Within optB88-vdW, Pb$_3$Sn$_2$SSe$_4$ in I4/mmm, tetragonal is found to have a computed bandgap energy of 0.00 eV. Ca4H2F2BrCl3 in Fmm2 was studied in HSE06+D3(BJ), where its computed bandgap energy equals 5.52 eV. Hf$_2$Se$_3$ (010) in P2$_1$/m, monoclinic (5.5 Å thick) was studied in r²SCAN, where its computed bandgap energy equals 0.00 eV. Within HSE06, Fe3Ni2Cu in C2 is found to have a computed bandgap energy of 0.00 eV. A slab cut parallel to the (100) plane of BaAgCuSb$_2$ (film thickness ~7 Å, plane indexed on the ordered lattice, Au replacing the outermost Cu atoms) was studied in HISS, where its computed bandgap energy equals 0.00 eV. Within HSE06, the (010) surface of YWN3 in Pmc21 (11.8 Å film) is found to have a computed bandgap energy of 2.33 eV. MoTaAs$_3$ in C2/m, monoclinic was studied in r²SCAN, where its computed bandgap energy equals 0.00 eV. La$_2$IrAg (11-20) in R-3m, rhombohedral (4.2 Å thick) was studied in r2SCAN+SOC, where its computed bandgap energy equals 0.00 eV. FrRb$_4$H$_5$ (100) in Immm, orthorhombic (6.4 Å thick) was studied in HSE06, where its computed bandgap energy equals 2.58 eV. Ga4PAs2Sb in P-4m2 was studied in evGW@r2SCAN, where its computed bandgap energy equals 1.37 eV. Within HSE03+SOC, CaMgLa$_2$ (110) in P4/mmm, tetragonal (14.1 Å thick) is found to have a computed bandgap energy of 0.00 eV. L21 MnCu$_2$In (110) (8.6 Å thick) was studied in HSE06, where its computed bandgap energy equals 0.00 eV.